Calculated properties

rev-vdW-DF2 on r2SCAN+rVV10 geometries run on Nb₂O₅ (amorphous), one H2O molecule, at one cell's bottleneck, in a ring of 8 Nb and 8 O atoms, centred 2.13 Å from the nearest atom of the undisturbed glass, closest contact H to O 1.68 Å (remark: not checked against measurements; a learned potential made the glass; for the intact gas, which may also react with the glass; the energy may include a settling of the glass; a lower path may be missing) finished: bottleneck energy of the easiest permeation path through the glass, relative to the permeant in vacuum = 0.21 eV, migration barrier from the lowest-energy site to the highest saddle point on the most favorable path through the glass = 1.51 eV
r2SCAN+rVV10 run on α-cristobalite SiO₂(101) with single silanols (one OH per surface Si) at 4.9 per nm², reaction O-Fe(iPr-amd)* + H2 → O-FeH* + HiPr-amd (co-reactant's ligand exchange; following O-H* + Fe(iPr-amd)2 → O-Fe(iPr-amd)* + HiPr-amd; the grafted Fe is bonded to one O and one OH of the surface; iPr-amd = N,N'-diisopropylacetamidinato), surface supercell of 1.63 nm² finished: q_Bader of the reacting Fe atom at the TS = 1.32 e
r²SCAN run on a-In–Ga–Zn–O with cation ratio In:Ga:Zn = 3:1:1, O atom (bonded to 2 In and 2 Zn; to 2 In and 1 Zn without the defect; 2.44 Å from the defect) at an O vacancy holding one H (charge +1; as H on metal; the missing O was bonded to 2 In and 2 Zn; nearest metals Zn at 1.5 Å, In at 2.2 Å, In at 2.3 Å, Zn at 2.3 Å and Zn at 3.4 Å) (remark: such values missed their lab check; a learned potential made the glass) finished: oxygen-17 quadrupolar coupling C_Q = 3.04 MHz, η (EFG) = 0.68
rev-vdW-DF2 run on AlH(CH₃)/IrAl(110) adsorption system (Al/Ir-terminated, precovered with 15.6 Ir atoms nm⁻²), A = 1.02 nm² (remark: a bond is so stretched that an adsorbate may be little more than its pieces; an adsorbed state may be short-lived) finished: adsorbate net charge from Bader charge analysis = 1.28 e, work function shift upon adsorption = -0.33 eV, maximum harmonic vibrational wavenumber of the adsorbate = 3027 cm-1
HSE06 ΔSCF on r2SCAN+rVV10 geometries run on clean (110) surface of GaAs, Ga atom (in C4H10Ga; bonded to 2 C, and to 2 As of the surface) of reacted GaEt3 (split into C4H10Ga (on As) and C2H5 (on Ga)), adsorbate coverage of 0.74 per nm² (remark: its lab check passed, but had no case like this; its calibration, in a metal, may not carry over; other products may be lower) finished: Ga 2p3/2 core ionization energy (relative to the vacuum level of the surface with no adsorbate, calibrated using one experimental peak) = 1121.82 eV
PBEsol run on Zn at the Mo(110)/Ru(0001) coincidence interface, solute coverage 1 atom per 1.05 nm², 15:16 coincidence cell, 24.7° rotation, Ru strained 3% and 0.9% (remark: not checked against measurements; an idealized interface, with no sites tried inside the Ru) finished: impurity segregation energy from substitutional solution in bulk molybdenum, energetically most favourable site (negative if bound) = -0.46 eV
DD-PBE0 on HSE06 geometries run on AlN, manganese-for-aluminum substitution, charge +2, spin 1, about C3v symmetry, nucleus: N with 1 Mn at 1.80 Å and 3 Al at 1.98 to 2.00 Å, 1.8 Å from the atom with the most spin, mean of 3 alike finished: isotropic hyperfine parameter A_iso of ¹⁴N = -3.15 MHz, axial part b of the ¹⁴N hyperfine interaction (A∥ = a_iso + 2b) = -2.63 MHz, ¹⁴N nuclear quadrupole coupling constant = 1.96 MHz, ∫(ρ↑ − ρ↓) dV over the atom's Voronoi cell = -0.058 electrons
r2SCAN on r2SCAN+rVV10 geometries run on adsorbate-free Cu (111) facet, intact adsorbed Mo(NtBu)2(NMe2)2, adsorbate coverage of 0.67 per nm² finished: work function with the adsorbate present = 3.19 eV
r2SCAN+rVV10 run on α-In₂Se₃-type monolayer of AlInTe₃ (Te-Al-Te-In-Te from the bottom), a polar form but with AbBaC stacking, at its own relaxed lattice constant, the polar form being the fourfold-metal-below one (remark: not checked against measurements) finished: E − E_polar = -1.11 meV per 5-atom cell
HSE06 run on baddeleyite-type HfO₂, complex formed by a silicon-for-hafnium substitution and hydrogen at an interstitial site, net spin moment: 1 μB for charge 0, 0 μB for charge -1 (remark: one charge is never the lowest (negative U)) finished: (-/0) defect level above the top of the valence band = 2.39 eV, (-/0) defect level below the bottom of the conduction band = 3.33 eV
rev-vdW-DF2//r2SCAN+rVV10 run on α-AlF3(11-20), reaction Al* + 3 F* + 3 H(Me2amd)(g) → Al vacancy + Al(Me2amd)3(g) + 3 HF(g) (Me2amd = N,N'-dimethylacetamidinate) at a top Al atom (originally bonded to 5 F), 1.39 nm² cell (remark: r2SCAN+rVV10 missed its lab check on which materials etch) finished: net reaction energy per atom removed = 4.45 eV
r2SCAN molecular dynamics run on Br/Si(100)-(2×1) (two Br per dimer, one on each atom), one impact of a neutral 25 eV Ar atom, impinging along the normal, 0.1 Å off the middle of the widest gap between top atoms, lateral distances 1.90 Å to Si sitting 1.2 Å below the top and 0.15 Å to Si sitting 2.5 Å below the top, 0 K slab, depths referenced to the host's top atom (positive below, negative above) (remark: one trajectory, not a mean) finished: kinetic energy (KE) of the bombarding particle after 37.5 fs = 23.38 eV, kinetic energy (KE) of the bombarding particle after 43.6 fs = 23.10 eV, kinetic energy (KE) of the bombarding particle after 62.7 fs = 4.53 eV, kinetic energy (KE) of the bombarding particle after 75.9 fs = 0.42 eV, kinetic energy (KE) of the bombarding particle after 241.4 fs = 0.20 eV, kinetic energy (KE) of the bombarding particle after 400 fs = 0.36 eV
r²SCAN run on Mo substituting for Si at the coincidence interface of Si-terminated CoSi2(111) with N-terminated WC-type TaN(0001), one solute atom per 0.86 nm², matched at 7:12 surface cells, rotated by 10.9°, TaN strained by -2.2% and -2.2% (remark: not checked against measurements; an idealized interface, with no sites tried inside the TaN; a lower structure may exist; the clean interface may be only metastable; the conductor would break within itself first; the fracture surfaces are metastable) finished: surface segregation energy of a substitutional solute from bulk CoSi₂ onto the CoSi₂ fracture surface (< 0 when bound) = -0.31 eV
rev-vdW-DF2 with HSE06 band edges run on α-GeSe (Pnma), Be on Ge's site, with the pure elements as reservoirs (remark: not checked against measurements) finished: formation energy ΔE_f with the Fermi level at the center of the bandgap = -0.28 eV, energetically most favorable charge state, Fermi level halfway between VBM and CBM = 0.00 e
HSE06 run on monoclinic ZrO₂, complex formed by a carbon-for-oxygen substitution and a fluorine-for-oxygen substitution, charge 0, spin 1/2, on the O site with 4 Zr at a mean 2.21 Å and the O site with 3 Zr at a mean 2.09 Å, about C1 symmetry, nucleus: Zr with 5 O at 2.03 to 2.30 Å, 1 C at 2.20 Å and 1 F at 2.35 Å, 2.2 Å from the atom with the most spin (remark: this charge is never the stable one; the isotropic part is numerically unsure by about 3 MHz; the isotropic part lacks core polarization) finished: A(⁹¹Zr) principal value (smallest in magnitude) = -19.1 MHz, A(⁹¹Zr) principal value (middle in magnitude) = -21.3 MHz, largest-magnitude principal value of the ⁹¹Zr hyperfine tensor = -38.1 MHz
transition-state theory with Eckart tunneling on PW6B95-D3(BJ)//ωB97X-D3(BJ) run on the gas-phase abstraction Cu(Me-amd) + Cl → Cu(CH3NC(CH3)NCH2) + HCl, Me-amd: N,N'-dimethylacetamidinate (remark: not checked against measurements; in ωB97M-V at 300 °C it's limited by collisions, so only an upper bound; overstated, as the saddle lies below the reactants; the pair may be trapped as a complex) finished: log₁₀[k_∞(100 °C)/(cm³ molec⁻¹ s⁻¹)] = -9.4, log₁₀[k_∞(200 °C)/(cm³ molec⁻¹ s⁻¹)] = -9.3, log₁₀[k_∞(300 °C)/(cm³ molec⁻¹ s⁻¹)] = -9.3, log₁₀[k_∞(400 °C)/(cm³ molec⁻¹ s⁻¹)] = -9.3
HSEsol run on c-BN, magnesium-for-boron substitution, lowest formation energy configuration for each q (remark: not checked against measurements) finished: lowest principal elastic dipole moment at charge 0 (positive sign: defect expands the lattice) = 21.5 eV, intermediate principal elastic dipole component, charge 0 (sign convention: positive = expansive) = 26.9 eV, largest principal value of the elastic dipole tensor in charge state 0 (positive for lattice expansion) = 26.9 eV
HSE06 run on alpha-Al₂O₃, complex formed by a chlorine-for-oxygen substitution and a zirconium-for-aluminum substitution, charge +1, spin 1/2, about C1 symmetry, nucleus: Al with 6 O at 1.84 to 2.00 Å, 3.46 Å from the atom with the most spin (remark: the isotropic part lacks core polarization) finished: aluminum-27 A-tensor principal value closest to zero = 20.2 MHz, intermediate-magnitude principal component of A(²⁷Al) = 20.6 MHz, largest-magnitude principal value of the ²⁷Al hyperfine tensor = 24.5 MHz
r2SCAN + Kubo-Greenwood on PBEsol geometries run on Al (Fm-3m, cubic), randomly distributed substitutional As on Al sites, concentration of 2.9 per 100 host sites, no thermal vibrations, isotropic average finished: residual (zero-temperature) resistivity = 5.3 micro-ohm cm, residual electrical resistivity normalized by defect concentration = 1.8 μΩ cm per % of sites
HSE06 on r2SCAN geometries run on amorphous In-Zn mixed oxide with a molar In-to-Zn ratio of 1:2, O atom (bonded to 2 In and 2 Zn; 3.89 Å from the defect) at interstitial H (charge -1; as a hydroxyl; nearest metals Zn at 2.4 Å, Zn at 2.5 Å, Zn at 2.5 Å, Zn at 2.5 Å and In at 3.1 Å) (remark: such values missed their lab check; a learned potential made the glass; it may ionize in a larger cell; metals trap two of the electrons, and in HSE06 such forms are almost never as stable as charge +1; includes a lasting rearrangement of the glass) finished: oxygen-17 quadrupolar coupling C_Q = 4.06 MHz
ωB97M-V/SMD//B3LYP-D4 run on second transition state in the aqueous cleavage of the Si-As bond of SiH2(OH)-AsH2 (a cluster model of arsenic-doped silicon) by OH⁻ with N(CH3)4⁺, 3 further explicit waters, etchant at 1 mol/L, its parts already together, associative path; at this point: Si-As breaks finished: Wiberg index of the scissile Si–As bond to the leaving group = 0.32, charge of the central Si in Knizia's intrinsic atomic orbital scheme = 1.27 e, IAO charge q(As) of the leaving atom = -0.62 e
r2SCAN+rVV10 run on short-circuited Ru(0001)/Pca2_1-HfO₂(111)/Ru(0001) heterostructure, 6 cation planes thick, hcp Ru strained to fit the film, abrupt single-domain model, polarization counted from cubic fluorite, with 1/2 O removed and 1/2 F added for each outermost cation at its top interface, polarized away from the top interface, at the interface that the polarization points away from (remark: not checked against measurements) finished: largest outward offset of the film's O from its terminal cation layer = 0.82 Å
LDA on PBEsol geometries run on Ir (Fm-3m, cubic), randomly distributed substitutional S on Ir sites, concentration of 2.9 per 100 host sites (remark: not fully relaxed) finished: DOS at E_F = 0.89 states/(eV atom)
r²SCAN run on Ta₂AlC (P6₃/mmc, hexagonal), one F atom captured by the Ta monovacancy, 3 Al and 1 Ta around F, counting Ta vacancy formation relative to pure Ta, F supplied by HF with loss of H₂ (remark: not checked against measurements) finished: E_sol (no ZPE) = 2.84 eV, dissolution energy including zero-point vibrational energy = 2.77 eV
B2GP-PLYP-D3(BJ)//ωB97X-D3(BJ) run on gaseous Cr(CO)5(CNMe), name: pentacarbonyl(methyl isocyanide)chromium (remark: not checked against measurements; the double hybrid and the other functionals disagree) finished: adiabatic ionization potential = 8.43 eV
r²SCAN run on Ru (P6₃/mmc, hexagonal), freestanding 0.68-nm-thick (11-20)-oriented thin film, 5 atomic planes, ordered array of 5 F adatoms per nm² on the upper surface (remark: magnetic here, unlike the bulk, perhaps spuriously; functionals differ widely on its moments) finished: DOS(E_F) normalised by the number of atoms in the conductor = 1.14 states/(eV atom)
r2SCAN+rVV10 run on shorted metal-ferroelectric-metal structure of Pca2_1 HfO₂(001) with Ti-terminated TiN(111) as top and bottom electrodes, 8 cation planes thick, rock-salt TiN strained to fit the film, abrupt single-domain model, polarization counted from cubic fluorite, with 1/2 O removed for each outermost cation at its top interface, polarized away from the top interface (remark: the same calculation in HSE06 missed its lab check) finished: electron barrier height for polarization directed away from the interface = 1.25 eV, electron Schottky barrier height with polarization pointing toward the interface = 1.26 eV, p-type Schottky barrier with polarisation pointing away from the interface = 3.72 eV, hole injection barrier at the electrode to which the polarization points = 3.70 eV
r2SCAN-D4//ωB97X-D3(BJ) run on gaseous FeCpEt(CO)2, name: dicarbonyl(cyclopentadienyl)(ethyl)iron (remark: not checked against measurements) finished: first vertical ionization energy = 7.64 eV, adiabatic ionization potential = 7.37 eV, vertical detachment energy of the anion = 0.97 eV
PBEsol run on TiAl (P4/mmm), L10 structure, under a constant hydrostatic tension of 2 GPa, in tension along [001], other stresses relaxed, stress and strain counted from the hydrostatic state (remark: past the first instability in r2SCAN) finished: tensile stress (true) at 20% extension = 21.4 GPa, tensile stress (true) at 22.5% extension = 23.3 GPa, tensile stress (true) at 25% extension = 24.9 GPa, tensile stress (true) at 27.5% extension = 26.1 GPa, tensile stress (true) at 30% extension = 26.9 GPa, tensile stress (true) at 32.5% extension = 27.4 GPa
CCSD(T)//ωB97X-D3(BJ) run on gas-phase dissociation Cu(NEt2) → Cu + NEt2 (remark: not checked against measurements) finished: bond strength (BDE, 0 K) = 2.25 eV
HSE06 on r2SCAN geometries run on a-In–Ga–Zn–O with cation ratio In:Ga:Zn = 1:4:1, O atom (bonded to 1 In, 2 Ga and 1 Zn at 1.85 to 2.24 Å), quenched sample no. 3, free of defects (remark: such values missed their lab check; a learned potential made the glass) finished: oxygen-17 quadrupolar coupling C_Q = -2.11 MHz
r²SCAN run on InP (space group F-43m) doped with 6.1×10²⁰ cm⁻³ Cl occupying 3.12% of the P sublattice, periodic array of neutral dopants, at the undoped r2SCAN+rVV10 lattice, lowest competing form, site symmetry 3m (remark: not checked against measurements) finished: energy relative to the preferred form with site symmetry m = 0.37 eV, average bond length around Cl = 2.832 Å, smallest first-neighbour distance around chlorine = 2.685 Å, d_max(Cl–NN) = 3.271 Å, shift of Cl away from its nominal lattice site = 1.23 Å